orthorhombic Ga2BAs3 (No. 44) | r2SCAN | lowest zone-centre optic mode frequency (negative when imaginary) 85.17 cm^-1 | Tr(κL)/3 at 300 K 36.76 W m⁻¹ K⁻¹ | orientation-averaged phonon thermal conductivity at 300 K for isotopically pure material 37.86 W m⁻¹ K⁻¹
ZrHf2S3Se3 (P3m1) | HSE06+D3(BJ) | E_f -1.70 eV per atom
Rb3NaAuICl2 (Pm) | r2SCAN+D3(BJ)-ATM | direction-averaged hole mass mh (harmonic mean) 2.215 m0
tetragonal SrAuCuSi2 (No. 119), under uniaxial strain of -0.8% in the [001] direction | MS0 | V/N 18.3 Å³ per atom
CuAg2C3N3Se3 (Cm) | PBEsol | transverse acoustic velocity vT in polycrystalline form 1.543 km s⁻¹ | Debye temperature from elastic constants 183.8 K
orthorhombic Cd4ZnTe5 (No. 44) | PBEsol | effective mass of electrons 0.06 m0
triclinic BeCdGeS3O (No. 1), under biaxial strain of +2% in the (010) plane | HSE06 | theoretical smallest direct gap 3.058 eV
In6NP4As (P3m1), at 1 GPa | PBEsol+D3(BJ) | theoretical energy gap 0.00 eV
cubic Sc4O (No. 221) | PBEsol | intraband plasma frequency ωp (isotropic average) 3.812 eV | direction-averaged ρλ 8.286 10⁻¹⁶ Ω m²
orthorhombic K2TaNbO6 (No. 44), (010) biaxial strain, ε∥ = +2%, ε⊥ = 0 | DD-r2SCANH+SOC | theoretical smallest direct gap 4.481 eV
tetragonal AgCu5 (No. 123), under uniaxial strain of +0.75% in the [110] direction | r2SCAN | D(E) averaged from about 0.2 eV below to about 0.2 eV above EF 0.289 states/eV per atom | E_strained − E_unstrained 0.289 meV/atom | axial stress under uniaxial loading (tensile positive) 0.605 GPa
tetragonal Ag3ZnIn2 (No. 123) | PBEsol | B0 84 GPa
monoclinic Hg3GeSe4 (No. 5) | HSE06+D3(BJ) | theoretical energy gap 2.13 eV
tetragonal MnCuZn6 (No. 123), under biaxial strain of +1% in the (001) plane | PBEsol (remark: doubtful: it relaxed to a cell whose proportions differ from the given one's by over 8%; without LO-TO splitting) | highest phonon wavenumber at q = 0 (without LO–TO splitting) 229 cm^-1
monoclinic K2YBiS4 (No. 10) | PBEsol | direction-averaged optical dielectric constant 6.103 | mean long-wavelength refractive index 2.470
VGaF6 (R-3), +2.25% biaxial strain in the (0001) plane | PBEsol | net magnetization 0.25 μ_B/atom